Simulation summary

According to DFT-PBE, Nb2MoVS8 in Pm has a density of states within about 0.4 eV of the Fermi level of 0.660 states/eV per atom.